DFT-r2SCAN gives a neutral vacancy on the iron sublattice in Fe₃Co₄Al (No. 123) (site 1a at 0 0 0, Fe-rich) (remark: ends as Co on Fe's site beside a vacancy of Co) an energy of formation with atoms fixed at their unrelaxed positions of 3.02 eV and a total moment difference (final − initial) of -2.3 μ_B. DFT-r2SCAN predicts that a neutral vacancy on the zinc sublattice in Y₆Zn₂₃P (No. 225) (site 32f at 0.13 0.13 0.13, Zn-rich) has an energy of formation with atoms fixed at their unrelaxed positions of 0.88 eV. DFT-r2SCAN gives a neutral Na vacancy in NaHf2(AsO4)3 (R-3c) (Na-rich) an energy of formation with atoms fixed at their unrelaxed positions of 6.03 eV. DFT-r2SCAN gives a neutral vacancy on the nitrogen sublattice in β-trisilicon tetranitride (No. 176) (site 6h at 0.33 0.3 0.25, N-rich) an energy of formation with atoms fixed at their unrelaxed positions of 6.37 eV and a total moment difference (final − initial) of 1 μ_B. DFT-r2SCAN gives a neutral vacancy on the silver sublattice in Ba₂AgZn₄Ga₃ (No. 115) (Ag-rich) an energy of formation with atoms fixed at their unrelaxed positions of 0.64 eV and a total moment difference (final − initial) of 0.0 μ_B. DFT-r2SCAN predicts that a neutral vacancy on the barium sublattice in Ba₃Zn₅In₂O₁₁ (No. 216) (Ba-rich) has an energy of formation with atoms fixed at their unrelaxed positions of 9.19 eV. DFT-r2SCAN gives a neutral vacancy on the copper sublattice in Cu₅SnO₄(BO₃)₂ (No. 14) (site 2b at 0.5 0 0, Cu-rich) an energy of formation with atoms fixed at their unrelaxed positions of 3.91 eV and a total moment difference (final − initial) of 1 μ_B. DFT-r2SCAN gives a neutral vacancy on the arsenic sublattice in AsPO₅ (No. 19) (As-rich) an energy of formation with atoms fixed at their unrelaxed positions of 13.01 eV and a total moment difference (final − initial) of 1 μ_B. DFT-r2SCAN gives a neutral vacancy on the tellurium sublattice in Sc₉Te₂ (No. 36) (site 8b at 0.25 0.37 0.99, Te-rich) an energy of formation with atoms fixed at their unrelaxed positions of 4.33 eV and a total moment difference (final − initial) of 0.9 μ_B. r²SCAN+rVV10 predicts that a neutral vacancy on the carbon sublattice in Y₆CN₂ (No. 12) (C-rich) has an energy of formation with atoms fixed at their unrelaxed positions of 1.85 eV and a total moment difference (final − initial) of 1.2 μ_B. r²SCAN+rVV10 predicts that a neutral vacancy on the tellurium sublattice in B3 magnesium telluride (Te-rich) has an energy of formation with atoms fixed at their unrelaxed positions of 4.51 eV and a total moment difference (final − initial) of 0.0 μ_B. DFT-r2SCAN gives a neutral vacancy on the sulfur sublattice in lacunar spinel GaNb₄S₈ (site 16e at 0.13 0.13 0.13, S-rich) an energy of formation with atoms fixed at their unrelaxed positions of 3.96 eV. DFT-r2SCAN predicts that a neutral vacancy on the aluminum sublattice in Y₁₀IrAl₃ (No. 194) (Al-rich) has an energy of formation with atoms fixed at their unrelaxed positions of 2.29 eV. DFT-r2SCAN predicts that a neutral O vacancy in Ba4In6O13 (Iba2) (site 8c at 0.13 0.13 0.5, O-rich) has an energy of formation with atoms fixed at their unrelaxed positions of 3.86 eV and a total moment difference (final − initial) of 0.0 μ_B. DFT-r2SCAN gives a neutral vacancy on the oxygen sublattice in yttrium oxytungstate (No. 13) (site 4g at 0.35 0.02 0.07, O-rich) an energy of formation with atoms fixed at their unrelaxed positions of 5.88 eV and a total moment difference (final − initial) of 0.0 μ_B. DFT-r2SCAN predicts that a neutral Fe vacancy in MoFe2B4 (Immm) (Fe-rich) has an energy of formation with atoms fixed at their unrelaxed positions of 1.81 eV and a total moment difference (final − initial) of 1.7 μ_B. r²SCAN+rVV10 predicts that a neutral S vacancy in InSiS3 (P-31m) (S-rich) has an energy of formation with atoms fixed at their unrelaxed positions of 3.11 eV and a total moment difference (final − initial) of 0.0 μ_B. DFT-r2SCAN gives a neutral vacancy on the gold sublattice in Ca₆AgAu₂ (No. 71) (site 4j at 0.5 0 0.13, Au-rich) an energy of formation with atoms fixed at their unrelaxed positions of 2.11 eV and a total moment difference (final − initial) of 0.0 μ_B. r²SCAN+rVV10 gives a neutral vacancy on the selenium sublattice in B4 magnesium selenide (Se-rich) an energy of formation with atoms fixed at their unrelaxed positions of 4.91 eV and a total moment difference (final − initial) of 0.0 μ_B. r²SCAN+rVV10 predicts that a neutral vacancy on the oxygen sublattice in β-vanadia (No. 11) (site 2e at 0.68 0.25 0.0, O-rich) has an energy of formation with atoms fixed at their unrelaxed positions of 3.37 eV. DFT-r2SCAN predicts that a neutral S vacancy in Co2Ta9S6 (P-62m) (site 3f at 0.7 0 0, S-rich) has an energy of formation with atoms fixed at their unrelaxed positions of 3.23 eV and a total moment difference (final − initial) of 0.0 μ_B. DFT-r2SCAN predicts that a neutral vacancy on the aluminum sublattice in B20 PtAl (No. 198) (Al-rich) has an energy of formation with atoms fixed at their unrelaxed positions of 3.42 eV and a total moment difference (final − initial) of 0.0 μ_B. DFT-r2SCAN predicts that a neutral vacancy on the magnesium sublattice in Mg₂Rh₅AlB₂ (No. 127) (Mg-rich) has an energy of formation with atoms fixed at their unrelaxed positions of 3.22 eV and a total moment difference (final − initial) of 0.0 μ_B. r²SCAN+rVV10 predicts that a neutral Sn vacancy in Sn5Te6 (R-3m) (site 3a at 0 0 0, Sn-rich) has an energy of formation with atoms fixed at their unrelaxed positions of 1.08 eV. DFT-r2SCAN gives a neutral vacancy on the phosphorus sublattice in Zr₄PSe₅ (No. 12) (P-rich) an energy of formation with atoms fixed at their unrelaxed positions of 4.70 eV and a total moment difference (final − initial) of 0.0 μ_B. DFT-r2SCAN predicts that a neutral Ni vacancy in LaNiIn (P-62m) (site 2d at 1/3 2/3 0.5, Ni-rich) has an energy of formation with atoms fixed at their unrelaxed positions of 0.59 eV and a total moment difference (final − initial) of 0.0 μ_B. r²SCAN+rVV10 gives a neutral Se vacancy in MgZnSe2 (Cm) (site 2a at 0.93 0 0.32, Se-rich) an energy of formation with atoms fixed at their unrelaxed positions of 4.72 eV and a total moment difference (final − initial) of 0.0 μ_B. DFT-r2SCAN gives a neutral vacancy on the oxygen sublattice in pseudowollastonite-type strontium metagermanate (site 8f at 0.05 0.06 0.9, O-rich) an energy of formation with atoms fixed at their unrelaxed positions of 4.13 eV and a total moment difference (final − initial) of 0.0 μ_B. r²SCAN+rVV10 gives a neutral vacancy on the tellurium sublattice in Ag₂BeSiTe₄ (No. 82) (Te-rich) an energy of formation with atoms fixed at their unrelaxed positions of 3.36 eV and a total moment difference (final − initial) of 0.0 μ_B. r²SCAN+rVV10 predicts that a neutral vacancy on the antimony sublattice in ordered Sb₂Se₀.₇₅S₂.₂₅ (No. 2) (site 2i at 0.11 0.33 0.97, Sb-rich) has an energy of formation with atoms fixed at their unrelaxed positions of 3.73 eV and a total moment difference (final − initial) of 1 μ_B. DFT-r2SCAN gives a neutral Li vacancy in LiNb3O8 (P21/c) (Li-rich) an energy of formation with atoms fixed at their unrelaxed positions of 6.37 eV and a total moment difference (final − initial) of 1 μ_B. DFT-r2SCAN gives a neutral vacancy on the oxygen sublattice in orthorhombic bismuth tungsten oxide (No. 29) (site 4a at 0.24 0.5 0.78, O-rich) an energy of formation with atoms fixed at their unrelaxed positions of 4.18 eV and a total moment difference (final − initial) of 0.0 μ_B.